We ran LDA on VTiCN (R3m) and found that its atomic volume is 9 Å^3/atom.
When In3Al3Sb2As4 (P3m1) (-1% biaxial strain in the (11-20) plane) is calculated with PBEsol, the strain energy per atom is 1.951 meV atom⁻¹ and the average of the two in-plane principal stresses (tension taken as positive) is -1.142 GPa.
When Ba₂CoGa (R3m) (ε_[112̄0] = +1%, uniaxial) is calculated with PBEsol+DMFT, the largest screened d-shell local moment in the paramagnetic phase is 0.358 Bohr magnetons, the max. d-shell μ_inst is 1.448 Bohr magnetons and the QP mass enhancement is 1.267.
When KRbAl2Si2 (P4mm) is calculated with MACE-MPA-0 (machine-learned potential), the bulk modulus B is 17 GPa.